First-principles data

We ran DLPNO-CCSD(T)/CBS//B3LYP-D4 plus ωB97M-V/SMD solvation on the aqueous cleavage of the Si-N bond of Si(NH2)2(OH)-N(SiH3)2 (a cluster model of silicon nitride) by acid hydrolysis with H3O⁺ (3 further explicit waters, etchant at 1 mol/L, associative path) (remark: this method missed its lab check) and found that its relative Gibbs energy of the pre-reactive complex (25 °C, separated reactants as zero) is -11.5 kJ/mol, its ΔG_TS1 relative to the sum of the isolated reactants (Si–O bond making, T = 25 °C) is 8.5 kJ/mol, its relative Gibbs energy of intermediate 1 (adduct, 25 °C, separated reactants = 0) is -8.4 kJ/mol, its Gibbs free energy change from the isolated reactants to the second transition state (involving 3 H transfers) at 25 °C is 21.1 kJ/mol, its Gibbs free energy of the second intermediate (adduct) relative to the separated reactants at 25 °C is -65.2 kJ/mol and its Gibbs energy ΔG of transition state 3 (silicon–oxygen bond formation) at 25 °C with respect to the reactants at infinite separation is -25.4 kJ/mol. We ran r2SCAN-D4//ωB97X-D3(BJ) on gaseous W(O)H⁻ (triplet, anion of: hydridooxotungsten) (remark: the singlet is spin-contaminated, so the true gap is probably about twice this) and found that its singlet–triplet splitting ΔEST (singlet minus triplet, no ZPE) is 0.04 eV. We ran r2SCAN-D4/SMD//B3LYP-D4 with no outer waters on the displacement of H₂O from [Ru(C₃H₄N₂)(H₂O)₅]³⁺ by C₃H₄N₂ to form [Ru(C₃H₄N₂)₂(H₂O)₄]³⁺ in aqueous solution (ligand, in any protonation state: pyrazole) (remark: the same calculation in ωB97M-V/SMD missed its lab check; the method's mean absolute error on like measurements is 8.8 log units) and found that its decadic logarithm of the complexation constant at 25 °C is 9.1. We ran r2SCAN+rVV10 on a C atom (in C3H9Si; bonded to 3 H and Si; one of 3 alike) of reacted SiMe3Cl (split into C3H9Si (on O) and Cl (on Zr)) on ZrO₂(1̄11) (monoclinic, clean surface) (at a coverage of 0.75/nm²) (remark: other products may be lower) and found that its r(C-H) is 1.09 Å, its r(C-Si) is 1.87 Å and its Δz above the uppermost heavy atom of the adsorbate-free surface is 2.3 Å. We ran ωB97M-V//ωB97X-D3(BJ) on the gas-phase dissociation HfCpF3 → HfCpF2 + F (remark: not checked against measurements) and found that its bond strength (BDE, 0 K) is 6.76 eV. When the reaction Hf(NMe2)4 → C8H23HfN4* + H* (by C-H scission; Hf(NMe2)4 = tetrakis(dimethylamido)hafnium) on clean W(110) (lateral cell area: 1.13 nm²) is calculated with optB88-vdW//r2SCAN+rVV10 (remark: not checked against measurements), the reaction energy with the products still adsorbed, referenced to the separated reactants is -3.96 eV. We ran DFT (r2SCAN) on interstitial O in amorphous InGaZnO₄ (cooling rate of 270 × 10¹² K/s) (at a site where it rests at charge 0 as a peroxide ion, with O bonded to Ga at 1.90 Å, Ga at 2.04 Å, and O bonded to In at 2.31 Å, Zn at 2.31 Å, In at 2.63 Å) (remark: a learned potential made the glass; not checked against measurements, and a related check on crystals missed; the RPA puts such levels lower in energy; one site in one model) and found that its E_CBM - E(0/-2) is 0.75 eV. We ran binary-encounter-Bethe (BEB) theory on Hartree-Fock orbitals with an ωB97M-V threshold on gaseous ReOBr (name: bromooxorhenium) (remark: not checked against measurements; Hartree-Fock's electronic state may differ from DFT's) and found that its total electron-impact ionization cross section Q_ion(70 eV) is 9.71 Å², its total electron-impact ionization cross section Q_ion(100 eV) is 9.44 Å², its total electron-impact ionization cross section Q_ion(200 eV) is 7.55 Å², its total electron-impact ionization cross section Q_ion(500 eV) is 4.48 Å² and its total electron-impact ionization cross section Q_ion(1000 eV) is 2.73 Å².